First-principles data

IrNdI (#166) was studied in rev-vdW-DF2, where its density equals 8.29 g/cc, its E_compound − E_competing phases equals -10 meV per atom and its electronic density of states at the Fermi level N(EF) equals 0.30 per eV per atom.